Compound & Space group & Theory & Phonon-limited resistivity at 300 K [μΩ cm] & Phonon-limited mean free path of electrons at 300 K [nm] \\
\hline
Fe$_{3}$Rh & No. 223 & phonons alone in PBEsol, with the spins held in order, at 300 K & 22.47 & 7.8 \\